Computed values

CoTe2 (cobalt ditelluride) (Pnnm), (010) face, 9.3 Å thin film by PET-MAD-S 1.6 (machine-learned potential) => surface formation energy 0.39 J/m^2
LiBO2 (I-42d), (110) surface, 8.9 Å film by rSCAN (remark: doubtful: it includes the strain energy of another functional's geometry) => surface formation energy 0.92 J/m^2
Al (Fm-3m), (111) surface, 7.0 Å film by SevenNet-0 (machine-learned potential) => surface formation energy 0.60 J/m^2; vs lab value: Al (Fm-3m): mean surface energy = 0.98 J/m² (solid-vapor surface)
Ga2AlP2As (P3m1), (11-20) face, 5.9 Å thin film by DFT (PBEsol) => surface formation energy 0.89 J/m^2
NbSiC2 (R3m), (11-20) face, 8.0 Å thin film by DFT (PBEsol) => surface formation energy 1.94 J/m^2
MgBi (P-6m2), (11-20) surface, 9.1 Å film by DFT-LDA (remark: doubtful: it includes the strain energy of another functional's geometry) => surface formation energy 0.39 J/m^2
LiFeP (P4/nmm), (100) face, 9.1 Å thin film by WC (remark: doubtful: it includes the strain energy of another functional's geometry) => surface formation energy 1.83 J/m^2
ferroelectric LiTaO3 (R3c), (11-20) surface, 5.1 Å film by WC (remark: doubtful: it includes the strain energy of another functional's geometry) => surface formation energy 1.26 J/m^2
SrFe2As2 (Sr-122) (I4/mmm), (101) face, 11.1 Å thin film by SevenNet-0 (machine-learned potential) => surface formation energy 0.87 J/m^2
Ca3Sr (Pm-3m), (111) face, 12.9 Å thin film by r2SCAN+D4 (remark: doubtful: it includes the strain energy of another functional's geometry) => surface formation energy 0.48 J/m^2
NbAs (niobium arsenide) (I4_1md), (110) face, 7.3 Å thin film by DFT-LDA (remark: doubtful: it includes the strain energy of another functional's geometry) => surface formation energy 2.30 J/m^2
orthorhombic platinum silicide (Pnma), (010) face, 7.2 Å thin film by DFT (PBE) (remark: doubtful: it includes the strain energy of another functional's geometry) => surface formation energy 1.50 J/m^2
WGe2 (I4/mmm), (001) surface, 4.1 Å film by rVV10 (remark: doubtful: it includes the strain energy of another functional's geometry) => surface formation energy 1.40 J/m^2
La2ScInO6 (P2_1/c), (010) face, 5.7 Å thin film by DFT (PBE) => surface formation energy 1.02 J/m^2
Sc2YN3 (P-3m1), (10-10) face, 11.3 Å thin film by PET-OMAD-S (machine-learned potential) => surface formation energy 2.97 J/m^2
TaNbC2 (P-6m2), (11-20) surface, 11.0 Å film by MACE-MPA-0 (machine-learned potential) => surface formation energy 2.27 J/m^2
Fe2TeSe (R-3m), (11-20) surface, 3.6 Å film by DFT (PBEsol) (remark: doubtful) => surface formation energy 0.52 J/m^2
K2PtH4 (I4/mmm), (100) surface, 5.7 Å film by PET-OMat-S (machine-learned potential) => surface formation energy 0.19 J/m^2
rutile-type zinc fluoride, (110) face, 13.6 Å thin film by DFT (PBEsol) (remark: doubtful: it includes the strain energy of another functional's geometry) => surface formation energy 0.45 J/m^2
NiAuCu2In2 (P3m1), (11-20) face, 4.4 Å thin film by MACE-MPA-0 (machine-learned potential) => surface formation energy 0.67 J/m^2
Al4C2Si (R-3m), (11-20) face, 5.3 Å thin film by r2SCAN meta-GGA (remark: doubtful: it includes the strain energy of another functional's geometry) => surface formation energy 1.34 J/m^2
GeSiO4 (Cmmm), (010) surface, 12.3 Å film by DFT-LDA (remark: doubtful: it includes the strain energy of another functional's geometry) => surface formation energy 1.49 J/m^2
TaNb5N6 (P-62m), (10-10) face, 8.9 Å thin film by RPBE (remark: doubtful: it includes the strain energy of another functional's geometry) => surface formation energy 2.81 J/m^2
Ga3AsN2 (Cmc21), (110) surface, 10.3 Å film by PET-OMat-S (machine-learned potential) => surface formation energy 0.68 J/m^2
Ru2Si (Pnma), (001) face, 7.4 Å thin film by optB86b-vdW (remark: doubtful: it includes the strain energy of another functional's geometry) => surface formation energy 2.72 J/m^2
MgO (magnesium oxide) (P4_2/mnm), (100) face, 5.6 Å thin film by MACE-MPA-0 (machine-learned potential) => surface formation energy 0.82 J/m^2; vs lab value: MgO (Fm-3m): surface energy = 1.15 J/m² ((100) face, 293 K, effective fracture surface energy, may include plastic work, cleavage)
In2Ga2AlAs5 (Cm), (010) surface, 8.2 Å film by DFT-LDA => surface formation energy 0.72 J/m^2
rock-salt InN (Fm-3m), (001) surface, 11.6 Å film by DFT (PBE) (remark: doubtful: it includes the strain energy of another functional's geometry) => surface formation energy 0.67 J/m^2
AuCuSn2 (P-3m1), (11-20) face, 4.3 Å thin film by DFT (PBE) => surface formation energy 0.62 J/m^2
theta-alumina, (100) face, 5.8 Å thin film by DFT (PBE) => surface formation energy 0.56 J/m^2; vs lab value: Al2O3 (phase not stated): mean surface energy = 0.905 J/m² (polycrystal)
Pb2SSe (R-3m), (11-20) face, 8.6 Å thin film by DFT (PBEsol) (remark: doubtful: it includes the strain energy of another functional's geometry) => surface formation energy 0.36 J/m^2
NiSe (R3m), (11-20) surface, 14.8 Å film by DFT (PBEsol) => surface formation energy 0.70 J/m^2